Computed values

HSE12s gives substitutional Br on the Se site (Br_Se) (site 2 of 4) in rhombohedral Cd3Zn5Se4Te4 (R3m) (25% Br doping) (remark: doubtful) a total spin magnetic moment of the cell of 0.125 μ_B and a highest spin magnetic moment among all atomic sites of 0.059 μ_B.